- Sm2(CN2)3 in C2/m, (100) surface, ending in N over C, from the bulk band edges: hybrid DFT (HSE06) (remark: 4f levels left out) electron affinity 2.66 eV
- CuGaTeSe in I212121, (110) face, top layer CuGaSe2, then CuGaTe2, from the bulk band edges: r²SCAN+rVV10 electron affinity 4.40 eV
- anti-Ruddlesden–Popper Ca4As2O in I4/mmm, (101) face, top layer a half-occupied layer of CaO, then Ca, from the bulk band edges: hybrid DFT (HSE06) electron affinity 1.04 eV
- SrZrO3 in Cmcm, (010) surface, ending in O over Zr2O2, from the bulk band edges: DFT (r2SCAN) electron affinity 1.80 eV